Computed values

crystal & symmetry & system & theory & remark & result & experiment \\
\hline
LaCo₂Ga & P6₃/mmc & in the LaPd₂Ga lattice & r2SCAN meta-GGA & doubtful & average DOS within approximately ±0.2 eV of the Fermi level 0.985 states/eV per atom & - \\
FePt3 & I4/mmm & +1.5% biaxial strain in the (001) plane & r2SCAN+rVV10 & - & average DOS within approximately ±0.2 eV of the Fermi level 0.826 states/eV per atom; Fermi velocity averaged over the Fermi surface 3.246 10⁵ m/s; spin polarization near EF -17.86 %; maximum local spin moment 3.483 μB; atomic orbital magnetic moment (most magnetic element) 0.089 μB; E_strain 5.824 meV per atom & unstrained FePt3 (Cu3Au type, Pm-3m): ordered moment 3.3 μB (for Fe, atomically ordered, neutron diffraction) \\
SnCd₃Se₄ & I4/mmm & - & WC & - & average DOS within approximately ±0.2 eV of the Fermi level 0.166 states/eV per atom & - \\
RuCo₂NiAl₂ & P3m1 & - & GGA-PBEsol & - & average DOS within approximately ±0.2 eV of the Fermi level 0.860 states/eV per atom; spin polarization near EF 6.11 %; maximum local spin moment 0.696 μB; magnetocrystalline anisotropy energy (MAE, easy axis positive) 0.068 meV per atom; MAE density (easy axis if positive) 0.932 MJ/m³; atomic orbital magnetic moment (most magnetic element) 0.017 μB & - \\
CoAu₃Ta₄ & P-3m1 & - & r2SCAN meta-GGA & - & average DOS within approximately ±0.2 eV of the Fermi level 0.619 states/eV per atom & - \\
Sr₂Zn₃Ga₄Si & P-4m2 & -0.8% (001) biaxial strain & r2SCAN meta-GGA & doubtful & average DOS within approximately ±0.2 eV of the Fermi level 0.310 states/eV per atom; E_strain 1.132 meV per atom & - \\
Co₄PtFe₄ & I4/mmm & - & GGA-PBEsol & - & average DOS within approximately ±0.2 eV of the Fermi level 0.884 states/eV per atom; spin polarization near EF -41.22 %; maximum local spin moment 2.531 μB & - \\
TaMoRuCo₄Rh & Amm2 & [100] axis strained uniaxially by -1.5% & GGA-PBEsol & - & average DOS within approximately ±0.2 eV of the Fermi level 0.808 states/eV per atom; E_strain 4.251 meV per atom; uniaxial stress σ (positive in tension) -7.290 GPa & - \\
LaZrPd6 & P4/mmm & -0.75% uniaxial strain along [100] & GGA-PBEsol & - & average DOS within approximately ±0.2 eV of the Fermi level 0.172 states/eV per atom; E_strain 0.501 meV per atom; uniaxial stress σ (positive in tension) -1.272 GPa & - \\
Cs₂KTiF₆ & Fm-3m & - & r2SCAN meta-GGA & doubtful: the cells may be in different spin or electronic states, so their differences needn't come from the stated change & average DOS within approximately ±0.2 eV of the Fermi level 0.827 states/eV per atom & - \\
Hf3Zr3PdSb2 & P-62m & +4.5% biaxial strain in the (0001) plane, other dimensions held & r2SCAN meta-GGA & - & average DOS within approximately ±0.2 eV of the Fermi level 0.529 states/eV per atom; E_strain 75.95 meV per atom; ⟨σ∥⟩ (tension positive) 11.39 GPa & - \\
CeNiAl₂ & Cmcm & - & r2SCAN meta-GGA & - & average DOS within approximately ±0.2 eV of the Fermi level 1.618 states/eV per atom; spin polarization near EF 69.35 %; maximum local spin moment 0.759 μB & - \\